compound	case	functional	Al 3p AO contribution to the excess-electron MO (fragmented anion) [%]	Al 3s AO contribution to the excess-electron MO (fragmented anion) [%]	H 1s AO contribution to the excess-electron MO (fragmented anion) [%]	RMS radius of the excess-electron orbital in the fragmented anion [Å]
gaseous AlH2(OH2)	name: aquadihydridoaluminium	ωB97M-V//ωB97X-D3(BJ)	52	31	13	2.0